First-principles data

compound & symmetry & case & theory & remark & result \\
\hline
bare Al(111) slab & - & C atom (bonded to 2 H, C and S) of intact adsorbed EtSH, coverage 0.91 per nm² & PBEsol ΔSCF on r2SCAN+rVV10 geometries & not checked against measurements & core-level C 1s binding-energy shift (relative to C bonded to 2 H, C and S in gaseous EtSH, after adding the adsorbate-free surface's work function) -1.66 eV \\
gaseous FeCpH(CO)2⁻ & - & anion of: dicarbonyl(cyclopentadienyl)hydridoiron & ωB97M-V//ωB97X-D3(BJ) & - & ground-state spin multiplicity (2S + 1) 2 \\
oxygen interstitial (O_i) in a-In-Ga-Zn-O with In:Ga:Zn = 1:2:1 & - & at a site where it rests at charge 0 as a peroxide ion, with O bonded to Zn at 2.08 Å, Ga at 2.17 Å, In at 2.22 Å, and O bonded to Ga at 2.12 Å, In at 2.18 Å & DD-PBE0 & a learned potential made the glass; not checked against measurements, and a related check on crystals missed; a single hole may be bound too weakly; one site in one model; a lower form of another sort isn't counted & (0/−) CTL below the CBM 1.10 eV; (−/2−) CTL below the CBM 2.33 eV; (0/−) CTL above the VBM 2.53 eV; (−/2−) CTL above the VBM 1.30 eV \\
cleavage of hydrogen from surface-bound SiH2Cl, with SiHCl and H both staying adsorbed, on Mo3Si(110) terminated by silicon & - & - & rev-vdW-DF2 & - & transition-state Si–H bond length for the bond being broken 2.25 Å; magnitude of the imaginary vibrational wavenumber at the saddle point, slab kept rigid 460 cm⁻¹; q_Bader(ads) at the TS -0.43 e; change in forward activation energy on including zero-point energy -0.07 eV \\
the reaction Co(CO)3* → Co(CO)2* + CO* on Al/Co-terminated CoAl(110) & - & - & RPBE//rev-vdW-DF2 & this method puts whole depositions too far uphill & ΔE of reaction with adsorbates at infinite separation -0.70 eV \\
gaseous Ti(NH2)2(NMe2)2 & - & name: diamidobis(dimethylamido)titanium & binary-encounter-Bethe (BEB) theory on Hartree-Fock orbitals with an ωB97M-V threshold & not checked against measurements; Hartree-Fock's electronic state may differ from DFT's & peak value of the total electron ionisation cross-section Q_ion 24.3 Å²; peak position of the electron-impact ionization cross section 77 eV \\
scandium trialuminide & Pm-3m & free-standing 0.72 nm thick (110) film, 5 atomic layers, both faces Al-terminated, with 4.2 Cl atoms/nm² adsorbed in an ordered layer on the top face & PBEsol on rescaled r2SCAN geometries & - & N(EF) per atom of the conductor 0.405 states/(eV atom) \\
α-quartz SiO2(0001) with 9.7 geminal silanols per nm² & - & etch step (*O)SiF3 + Cl2(g) → *OCl + SiClF3(g) (Cl2 breaking the last Si-O back bond; once the site has reacted with 1 HF), 1.44 nm² cell & r2SCAN+rVV10 & - & slab HOMO energy vs. vacuum after reaction, with any gas-phase product removed -7.73 eV; vacuum-aligned lowest unoccupied level of the product slab, free of gaseous products -3.61 eV; Δμ⊥ per cell (outward positive, post-step minus pre-step surface, any gas product gone) 0.17 e Å \\
interstitially dissolved N at the (110) twin boundary in NiSi of MnP type & - & one solute atom per 0.68 nm² & RPBE & not checked against measurements; the fracture surfaces are metastable & ΔW_sep per solute atom (Rice-Wang), solute at the most stable site of either fracture surface, negative for embrittlement -2.04 eV \\
c-silicon & - & Ru_i, charge 0, spin 1, about Td symmetry, nucleus: Si with 4 Si at 2.35 to 2.36 Å, 4.73 Å from the atom with the most spin, mean of 4 alike & hybrid DFT (HSE06) & the isotropic part lacks core polarization & ²⁹Si principal hyperfine coupling constant (smallest in magnitude) 0.81 MHz; middle principal silicon-29 HFC value by magnitude 1.24 MHz; largest-magnitude principal value of the ²⁹Si hyperfine tensor 1.24 MHz \\
isolated Al⁰–Te⁰ atom pair & - & lowest electronic state found, positive if the Te end is positive & scalar-relativistic r2SCAN & - & μ(R = 0.5 Å) -0.33 D; μ(R = 0.6 Å) 2.66 D; μ(R = 0.7 Å) 2.32 D; μ(R = 0.8 Å) 2.65 D; μ(R = 0.9 Å) 2.10 D; μ(R = 1 Å) 1.62 D \\
amorphous phase of In-Ga-Zn-O with 3:1:2 cation stoichiometry & - & O atom (bonded to 2 In and 1 Ga; 2.96 Å from the defect) at an O vacancy holding two H (charge +2; as one H on metal and a hydroxyl; the missing O was bonded to 4 In; nearest metals In at 2.0 Å, In at 2.2 Å, In at 2.3 Å, In at 2.5 Å and Ga at 3.5 Å) & LAK on r2SCAN geometries & such values missed their lab check; a learned potential made the glass; includes a lasting rearrangement of the glass & C_Q(¹⁷O) 4.09 MHz \\